Simulation summary

V$_2$(PO$_4$)$_3$ in P$\bar{1}$
functional: r²SCAN+U
magnetisation: 0.054 T

MoCoPt$_6$ in C2/m
functional: r²SCAN
site moments (Mo): -0.16 μB
site moments (Co): 2.26 μB

Ni$_2$CuZn$_4$ in I4/mmm
functional: r²SCAN
reflectance (450 nm): 53 %
reflectance (550 nm): 57 %
reflectance (633 nm): 61 %
reflectance (650 nm): 61 %

K4MnMo4O15 in P-3
functional: r²SCAN+U
electron mass (along c): 39 m_e